La2CH2 (I-4m2) by r2SCAN => V/N 26.2 Å³ per atom